{"formula": "ZnGaSnSb3", "sg": "Imm2", "xc": "r²SCAN+rVV10", "density [g/cm³]": 5.66, "energy above competing phases [meV/atom]": 32, "cohesive energy [eV/atom]": 2.85, "states at Fermi level [per eV per atom]": 0.00}
{"formula": "Hf-Cd compound HfCd", "sg": "P4/mmm", "xc": "DFT-r2SCAN", "volume [Å³ per atom]": 21.4}
{"formula": "cesium scandium sulfide CsSc₄S₆", "sg": "P2₁/m", "xc": "DFT-r2SCAN", "shear modulus [GPa]": 21, "Young's modulus [GPa]": 55}
{"formula": "Ag3Bi4O12", "sg": "Im-3", "xc": "DFT-r2SCAN", "formation energy [eV per atom]": -0.71}